First-principles data

r2SCAN run on Pt3Ga7 (Im-3m) finished: magnetic moment per atom = 0.0 μB/atom
r²SCAN+U run on monoclinic Na6Ni3MnSb2O12 (P2, No. 3) (remark: the magnetic order is undecided) finished: magnetic moment per atom = 0.1 μB/atom
r²SCAN+rVV10 run on orthorhombic VSe5 (Cmcm, No. 63) finished: magnetic moment per atom = 0.0 μB/atom
r²SCAN+rVV10 run on orthorhombic HfZr2N4 (Cmcm, No. 63) finished: magnetic moment per atom = 0.0 μB/atom
r2SCAN run on trigonal ZnAlON (P3m1, No. 156) finished: magnetic moment per atom = 0.0 μB/atom
r²SCAN+rVV10 run on tetragonal UB4 (P4/mbm, No. 127) finished: magnetic moment per atom = 0.0 μB/atom
r²SCAN+rVV10 run on orthorhombic Cd(NO3)(OH)·H2O (Pbca, No. 61) finished: magnetic moment per atom = 0.0 μB/atom
r²SCAN+rVV10 run on monoclinic GeSiS3 (P2_1/c, No. 14) finished: magnetic moment per atom = 0.0 μB/atom